DFT results

DFT (r2SCAN) run on trigonal BaLaCu₂Si₂ (space group No. 164) finished: absorption cross section per particle volume (C_abs/V) for a small sphere immersed in water, 400 to 700 nm = 23 μm²/μm³, absorption cross section per particle volume (C_abs/V) for a small sphere immersed in water, 700 to 1350 nm = 5.8 μm²/μm³
DFT (r2SCAN) run on tetragonal BaMgIrGa₂ (space group No. 123) finished: absorption cross section per particle volume (C_abs/V) for a small sphere immersed in water, 400 to 700 nm = 11 μm²/μm³, absorption cross section per particle volume (C_abs/V) for a small sphere immersed in water, 700 to 1350 nm = 4.1 μm²/μm³
DFT (r2SCAN) run on hexagonal CaPdAs (space group No. 187) finished: absorption cross section per particle volume (C_abs/V) for a small sphere immersed in water, 400 to 700 nm = 17 μm²/μm³, absorption cross section per particle volume (C_abs/V) for a small sphere immersed in water, 700 to 1350 nm = 15 μm²/μm³
DFT (r2SCAN) run on tetragonal Fe₂MnGa (space group No. 123) finished: absorption cross section per particle volume (C_abs/V) for a small sphere immersed in water, 400 to 700 nm = 17 μm²/μm³, absorption cross section per particle volume (C_abs/V) for a small sphere immersed in water, 700 to 1350 nm = 3.8 μm²/μm³
DFT (r2SCAN) run on Y2Sc3Pd4Si6 (space group Immm) finished: absorption cross section per particle volume (C_abs/V) for a small sphere immersed in water, 400 to 700 nm = 13 μm²/μm³, absorption cross section per particle volume (C_abs/V) for a small sphere immersed in water, 700 to 1350 nm = 5.2 μm²/μm³
DFT (r2SCAN) run on MgPd3Au (space group C2/c) finished: absorption cross section per particle volume (C_abs/V) for a small sphere immersed in water, 400 to 700 nm = 19 μm²/μm³, absorption cross section per particle volume (C_abs/V) for a small sphere immersed in water, 700 to 1350 nm = 5.2 μm²/μm³
DFT (r2SCAN) run on monoclinic ZrPdZn₂ (space group No. 11) finished: absorption cross section per particle volume (C_abs/V) for a small sphere immersed in water, 400 to 700 nm = 17 μm²/μm³, absorption cross section per particle volume (C_abs/V) for a small sphere immersed in water, 700 to 1350 nm = 5.7 μm²/μm³
DFT (r2SCAN) run on Sc5Mg2Ir2Pd (space group P4/mbm) finished: absorption cross section per particle volume (C_abs/V) for a small sphere immersed in water, 400 to 700 nm = 20 μm²/μm³, absorption cross section per particle volume (C_abs/V) for a small sphere immersed in water, 700 to 1350 nm = 5.4 μm²/μm³
DFT (r2SCAN) run on hexagonal Zr₃Ir₂Sn₃ (space group No. 189) finished: absorption cross section per particle volume (C_abs/V) for a small sphere immersed in water, 400 to 700 nm = 12 μm²/μm³, absorption cross section per particle volume (C_abs/V) for a small sphere immersed in water, 700 to 1350 nm = 4.1 μm²/μm³
DFT (r2SCAN) run on tetragonal Ti₃TaIr₂ (space group No. 123) finished: absorption cross section per particle volume (C_abs/V) for a small sphere immersed in water, 400 to 700 nm = 12 μm²/μm³, absorption cross section per particle volume (C_abs/V) for a small sphere immersed in water, 700 to 1350 nm = 4.4 μm²/μm³
DFT (r2SCAN) run on tetragonal Fe₃Co₄Ga (space group No. 123) finished: absorption cross section per particle volume (C_abs/V) for a small sphere immersed in water, 400 to 700 nm = 13 μm²/μm³, absorption cross section per particle volume (C_abs/V) for a small sphere immersed in water, 700 to 1350 nm = 5.4 μm²/μm³
r2SCAN+rVV10 run on tetragonal La₂CuBi₄ (space group No. 115) finished: absorption cross section per particle volume (C_abs/V) for a small sphere immersed in water, 400 to 700 nm = 16 μm²/μm³, absorption cross section per particle volume (C_abs/V) for a small sphere immersed in water, 700 to 1350 nm = 7.9 μm²/μm³
DFT (r2SCAN) run on SrPdSn2 (space group R-3m) finished: absorption cross section per particle volume (C_abs/V) for a small sphere immersed in water, 400 to 700 nm = 19 μm²/μm³, absorption cross section per particle volume (C_abs/V) for a small sphere immersed in water, 700 to 1350 nm = 7.4 μm²/μm³
DFT (r2SCAN) run on monoclinic La₂AgAu (space group No. 6) finished: absorption cross section per particle volume (C_abs/V) for a small sphere immersed in water, 400 to 700 nm = 30 μm²/μm³, absorption cross section per particle volume (C_abs/V) for a small sphere immersed in water, 700 to 1350 nm = 5.5 μm²/μm³
DFT (r2SCAN) run on orthorhombic Pd₂PtAg (space group No. 65) finished: absorption cross section per particle volume (C_abs/V) for a small sphere immersed in water, 400 to 700 nm = 19 μm²/μm³, absorption cross section per particle volume (C_abs/V) for a small sphere immersed in water, 700 to 1350 nm = 3.2 μm²/μm³
DFT (r2SCAN) run on LuAgSn (space group P63mc) finished: absorption cross section per particle volume (C_abs/V) for a small sphere immersed in water, 400 to 700 nm = 12 μm²/μm³, absorption cross section per particle volume (C_abs/V) for a small sphere immersed in water, 700 to 1350 nm = 2.8 μm²/μm³
DFT (r2SCAN) run on tetragonal MgTiZn₆ (space group No. 123) finished: absorption cross section per particle volume (C_abs/V) for a small sphere immersed in water, 400 to 700 nm = 9.4 μm²/μm³, absorption cross section per particle volume (C_abs/V) for a small sphere immersed in water, 700 to 1350 nm = 4.9 μm²/μm³
DFT (r2SCAN) run on tetragonal MnCo₂GaN (space group No. 123) finished: absorption cross section per particle volume (C_abs/V) for a small sphere immersed in water, 400 to 700 nm = 14 μm²/μm³, absorption cross section per particle volume (C_abs/V) for a small sphere immersed in water, 700 to 1350 nm = 6.4 μm²/μm³
DFT (r2SCAN) run on TaVP (space group P-62m) finished: absorption cross section per particle volume (C_abs/V) for a small sphere immersed in water, 400 to 700 nm = 9.5 μm²/μm³, absorption cross section per particle volume (C_abs/V) for a small sphere immersed in water, 700 to 1350 nm = 3.0 μm²/μm³
DFT (r2SCAN) run on CrSi2-type HfSn₂ finished: absorption cross section per particle volume (C_abs/V) for a small sphere immersed in water, 400 to 700 nm = 12 μm²/μm³, absorption cross section per particle volume (C_abs/V) for a small sphere immersed in water, 700 to 1350 nm = 4.3 μm²/μm³
DFT (r2SCAN) run on orthorhombic HfCrB₂ (space group No. 38) finished: absorption cross section per particle volume (C_abs/V) for a small sphere immersed in water, 400 to 700 nm = 13 μm²/μm³, absorption cross section per particle volume (C_abs/V) for a small sphere immersed in water, 700 to 1350 nm = 3.4 μm²/μm³
r2SCAN+rVV10 run on tetragonal Cs₂PdAuBr₆ (space group No. 139) finished: absorption cross section per particle volume (C_abs/V) for a small sphere immersed in water, 400 to 700 nm = 32 μm²/μm³, absorption cross section per particle volume (C_abs/V) for a small sphere immersed in water, 700 to 1350 nm = 21 μm²/μm³
DFT (r2SCAN) run on rhombohedral Sr₂Zn₁₅In₂ (space group No. 166) finished: absorption cross section per particle volume (C_abs/V) for a small sphere immersed in water, 400 to 700 nm = 7.9 μm²/μm³, absorption cross section per particle volume (C_abs/V) for a small sphere immersed in water, 700 to 1350 nm = 2.7 μm²/μm³
DFT (r2SCAN) run on tetragonal Pt₂MnGa (space group No. 123) finished: absorption cross section per particle volume (C_abs/V) for a small sphere immersed in water, 400 to 700 nm = 14 μm²/μm³, absorption cross section per particle volume (C_abs/V) for a small sphere immersed in water, 700 to 1350 nm = 4.8 μm²/μm³